amorphous HfO2 with 6.7 OH per nm², bis(tert-butylimido)bis(dimethylamido)molybdenum adsorbed, 2.39 nm² cell
functional: rev-vdW-DF2//r2SCAN+rVV10
remark: not checked against measurements; one patch of a glass that a learned potential made
ΔE_ads for the molecularly adsorbed state (negative = stable): -1.23 eV

clean Mo(110), MoF6 adsorbed on a full inhibitor layer of butanethiol (bound by BuSH → C4H9S* + ½ H2; 5.9 per nm²), 1.54 nm² periodic slab model
functional: r2SCAN+rVV10
remark: not checked against measurements; the adsorbed precursor is ionized, so this holds only at about one per cell
ΔE_ads for the molecularly adsorbed state (negative = stable): -1.55 eV

Cu2O(100) surface bearing 5.6 bridging OH groups per nm², representing the native oxide of copper, bis(ethylcyclopentadienyl)ruthenium adsorbed on a full inhibitor layer of 3-hexyne (bound by hexyne + H* → C6H11*; 2.8 per nm²), less one molecule per cell,, 1.43 nm² periodic slab model
functional: rev-vdW-DF2//r2SCAN+rVV10
remark: not checked against measurements
ΔE_ads for the molecularly adsorbed state (negative = stable): -0.93 eV

bare W(110), (cyclopentadienyl)tris(dimethylamido)hafnium adsorbed on a full inhibitor layer of 1-octanethiol (bound by OctSH → C8H17S* + ½ H2; 6.1 per nm²), 1.48 nm² cell
functional: r2SCAN+rVV10
remark: not checked against measurements
ΔE_ads for the molecularly adsorbed state (negative = stable): -0.50 eV

(OH + H)/Si(100)-(2×1) (1 OH and 1 H per dimer, all OH on the same side of the row), tetrakis(ethylmethylamido)hafnium adsorbed, 1.18 nm² periodic slab model
functional: HSE06-D3(BJ)//r2SCAN+rVV10
remark: not checked against measurements; crowded by its periodic images
ΔE_ads for the molecularly adsorbed state (negative = stable): -1.29 eV

disordered RuO2 layer on Ru(0001), with 3.8 OH per nm² (a model of ruthenium's native oxide), carrying the product of O-H* + MoOCl4 → O-MoOCl3* + HCl, H2 adsorbed, 1.57 nm² periodic slab model
functional: r2SCAN+rVV10
remark: not checked against measurements; one patch of a glass that a learned potential made
ΔE_ads for the molecularly adsorbed state (negative = stable): -0.13 eV

pristine (100) surface of TiN, MoCl5 adsorbed on a full inhibitor layer of benzoic acid (bound by PhCOOH → C7H5O2* + ½ H2; 5.6 per nm²), 1.78 nm² periodic slab model
functional: optB88-vdW//r2SCAN+rVV10
remark: not checked against measurements; the adsorbed precursor is ionized, so this holds only at about one per cell
ΔE_ads for the molecularly adsorbed state (negative = stable): -1.91 eV

clean Ru(0001), H2O adsorbed on a full inhibitor layer of methanesulfonic acid (bound by MeSO3H → CH3SO3* + ½ H2; 5.7 per nm²), 1.57 nm² periodic slab model
functional: RPBE//r2SCAN+rVV10
remark: r2SCAN+rVV10 missed its lab check on layers' densities and losses; the reference surface relaxed to a lower form
ΔE_ads for the molecularly adsorbed state (negative = stable): -0.31 eV

native cobalt oxide, modelled as wurtzite CoO(0001) with 5.7 bridging OH/nm², Hf(NO3)4 adsorbed, 1.40 nm² periodic slab model
functional: rev-vdW-DF2//r2SCAN+rVV10
remark: not checked against measurements; includes a rearrangement of the surface; the adsorbed molecule has a nearly broken bond; this method nearly closes the oxide's gap
ΔE_ads for the molecularly adsorbed state (negative = stable): -2.36 eV

clean Cu(111), (2,4-dimethylpentadienyl)(ethylcyclopentadienyl)ruthenium adsorbed on a full inhibitor layer of 3-hexyne (bound by hexyne → C6H9* + ½ H2; 2.7 per nm²), 1.48 nm² periodic slab model
functional: r2SCAN+rVV10
remark: not checked against measurements
ΔE_ads for the molecularly adsorbed state (negative = stable): -0.65 eV

bare Co(0001), tricarbonyl(trimethylenemethane)ruthenium adsorbed on a full inhibitor layer of trimethoxy(propyl)silane (bound by Si(nPr)(OMe)3 → SiC6H15O3* + ½ H2; 1.4 per nm²), 1.47 nm² cell
functional: r2SCAN+rVV10
remark: not checked against measurements; it binds more strongly between the inhibitors
ΔE_ads for the molecularly adsorbed state (negative = stable): -0.54 eV

bare Rh(111), tricarbonyl(trimethylenemethane)ruthenium adsorbed, 0.99 nm² cell
functional: rev-vdW-DF2//r2SCAN+rVV10
remark: this method missed its lab check on desorption; its electronic state is in doubt; r2SCAN+rVV10's magnetism here may be an artefact
ΔE_ads for the molecularly adsorbed state (negative = stable): -2.85 eV

amorphous Ta2O5 with 4.7 OH per nm², MoO2Cl2 adsorbed on a full inhibitor layer of acetylacetone (enol) (bound by Hacac + OH* → C5H7O2* + H2O; 3.1 per nm²), 1.27 nm² cell
functional: rev-vdW-DF2//r2SCAN+rVV10
remark: not checked against measurements; one patch of a glass that a learned potential made; the adsorbed precursor has a lower state, perhaps behind a barrier; the slab has a lower form
ΔE_ads for the molecularly adsorbed state (negative = stable): -0.79 eV

bare amorphous Al2O3, bis(cyclopentadienyl)ruthenium adsorbed, 1.11 nm² cell
functional: optB88-vdW//r2SCAN+rVV10
remark: not checked against measurements; includes a rearrangement of the surface; one patch of a glass that a learned potential made
ΔE_ads for the molecularly adsorbed state (negative = stable): -1.38 eV

clean Pt(111), tetrakis(dimethylamido)hafnium adsorbed on a full inhibitor layer of butanal (bound by butanal → C4H7O* + ½ H2; 5.4 per nm²), 1.67 nm² periodic slab model
functional: rev-vdW-DF2//r2SCAN+rVV10
remark: not checked against measurements; the reference layer relaxed to a lower form
ΔE_ads for the molecularly adsorbed state (negative = stable): -0.53 eV

bare NiSi(010) surface, indexed in Pnma with b as the shortest axis, tricarbonyl(trimethylenemethane)ruthenium adsorbed on a full inhibitor layer of butanethiol (bound by BuSH → C4H9S* + H*; 4.4 per nm²), less one molecule per cell,, 1.13 nm² periodic slab model
functional: r2SCAN+rVV10
remark: not checked against measurements; a better pose may have been missed; includes a rearrangement of the surface; the reference layer relaxed to a lower form; the slab has a lower form
ΔE_ads for the molecularly adsorbed state (negative = stable): -0.32 eV

α-cristobalite SiO2(101) with 4.9 Si-H per nm², RuO4 adsorbed, 1.63 nm² cell
functional: optB88-vdW//r2SCAN+rVV10
remark: not checked against measurements; a lower, reacted state exists
ΔE_ads for the molecularly adsorbed state (negative = stable): -0.36 eV

pristine (110) surface of NiAl, MoO2Cl2 adsorbed on a full inhibitor layer of aniline (bound by aniline → C6H6N* + ½ H2; 4.3 per nm²), 0.92 nm² periodic slab model
functional: optB88-vdW//r2SCAN+rVV10
remark: not checked against measurements; it binds more strongly between the inhibitors
ΔE_ads for the molecularly adsorbed state (negative = stable): -0.48 eV

bare Si-Co-Si-terminated CoSi2(111) surface, MoCl5 adsorbed on a full inhibitor layer of aniline (bound by aniline → C6H6N* + H*; 3.6 per nm²), 1.10 nm² periodic slab model
functional: rev-vdW-DF2//r2SCAN+rVV10
remark: not checked against measurements; the adsorbed precursor is ionized, so this holds only at about one per cell
ΔE_ads for the molecularly adsorbed state (negative = stable): -0.98 eV

NH2/NH-terminated amorphous Si3N4 (4.3 NH2/nm², 4.3 NH/nm²), HfCl4 adsorbed on a full inhibitor layer of phenol (bound by phenol → C6H5O* + H*; 1.7 per nm²), less one molecule per cell,, 1.16 nm² periodic slab model
functional: r2SCAN+rVV10
remark: not checked against measurements; one patch of a glass that a learned potential made; the slab has a lower form
ΔE_ads for the molecularly adsorbed state (negative = stable): -2.00 eV